Calculated properties

| crystal | symmetry | system | method | result | experiment |
|---|---|---|---|---|---|
| RhPtZn2 | Fm-3m, no. 225 | - | DFT-r2SCAN | K0 200 GPa | - |
| Hg3AsSe4Br | P63mc, no. 186 | - | r2SCAN+rVV10 | formation energy -0.3 eV/atom | - |
| Hf4B2Te3 | R3m, no. 160 | - | r2SCAN+rVV10 | net magnetization 0.0 Bohr magnetons per atom | - |
| ScNbGe | P4/nmm, no. 129 | - | DFT-r2SCAN | cell volume per atom 19 A^3/atom | - |
| AgGaSiSe4 | I-4, no. 82 | - | r2SCAN+rVV10 | mass per unit volume 4.97 g/cm³; decomposition energy ΔEd (compound minus competing phases) -3 meV per atom; cohesive energy 3.63 eV/atom | AgGaSiSe4 (orthorhombic): density 5.003 g/cm³ (180 K, calculated from X-ray cell) |
| SrNi2Si | Pmmn, no. 59 | - | DFT-r2SCAN | mass per unit volume 5.28 g/cm³; decomposition energy ΔEd (compound minus competing phases) -51 meV per atom; cohesive energy 4.45 eV/atom; density of states at the Fermi energy 0.33 per eV per atom | - |
| cesium tetrachlorocobaltate | Pnma, no. 62 | - | r2SCAN+U+rVV10 | formation energy -1.8 eV/atom | - |
| Co2O(PO4) | P4122, no. 91 | - | r2SCAN+U | maximum altermagnetic splitting ΔE_max 0.34 eV; mean altermagnetic spin-splitting energy ⟨ΔE⟩ 0.075 eV; energy of the lowest non-altermagnetic order relative to the lowest altermagnetic order 19.5 meV per magnetic atom | - |
| NSCl3 | P21/m | - | rev-vdW-DF2 | cell volume per atom 25 A^3/atom | - |
| Rb2TlTaS4 | I-42m, no. 121 | - | r2SCAN+rVV10 | computed energy gap 2.8 eV | - |
| Cs3Ag3As2 | R-3m, no. 166 | - | DFT-PBE | net magnetization 0.0 Bohr magnetons per atom | - |
| Li5PS | P4/mmm, no. 123 | - | the RPA on the volume (on PBEsol's orbitals) | RPA equilibrium volume 13.99 A^3/atom | - |
| WRh6Pt2Zn | C2/m, no. 12 | - | DFT-r2SCAN | shear modulus 114 GPa; E 299 GPa | - |
| CuAl2AsSe2 | I-4m2, no. 119 | - | DFT-HSE06 | computed energy gap 1.8 eV | - |
| YbIr | Pm-3m | - | DFT-PBE | K0 117 GPa | - |
| CoMnS2 | Pmc21 | transition: Curie | r2SCAN linear response | Weiss temperature from linear-response exchange parameters -991 K | - |